DFT results

## Ca3Ni7B2 (R-3m)
r2SCAN results
reflectance at 450 nm: 47 %
reflectance at 550 nm: 54 %
reflectance at 633 nm: 58 %
reflectance at 650 nm: 59 %

## La6CuSe5 (C2/m)
r2SCAN+rVV10 results
average volume of lanthanum atoms by Bader partitioning: 23.8 Å3
average volume of copper atoms by Bader partitioning: 31.7 Å3
average volume of selenium atoms by Bader partitioning: 32.6 Å3

## Sc3Hf2Sb3 (P63/mcm)
r2SCAN results
closest Sc–Sb contact distance: 2.86 Å
dNN(Hf–Hf): 2.89 Å

## Ca2P2S6 (P21/c)
r2SCAN results
shear modulus: 20.0 GPa
Young modulus: 50.9 GPa
Poisson ratio: 0.27
calculated density: 2.50 g cm⁻³
B: 36.9 GPa
A^U: 0.29